First-principles data

the gas-phase ligand exchange IrCl3 + SiH(CH3)3 → IrHCl2 + SiCl(CH3)3 by ωB97X-D3(BJ) → interatomic distance R(Ir-H) of the newly created bond in the first product 1.54 angstrom, Mayer bond order (MBO) of the newly formed Ir–H bond in the first product 0.98, Ir Hirshfeld charge (first product) 0.21 e, r(Si–Cl) for the bond formed in the second product 2.08 angstrom, Mayer bond order (MBO) of the newly formed Si–Cl bond in the second product 1.09, partial atomic charge of silicon in the second product (Hirshfeld method) 0.39 e